Calculated properties

[r2SCAN] MnNiRh4Ga2 (P4/mmm): quadrupole coupling size (Ni) = 2.54 MHz, highest NQR line (Ni) = 1.27 MHz, field gradient Vzz (Rh) = -1.22 ×10²¹ V/m², field gradient's asymmetry (Rh) = 0.90
[r2SCAN] Sc2TiRu3 (P4/mmm): quadrupole coupling size (Ti) = 0.690 MHz, highest NQR line (Ti) = 0.148 MHz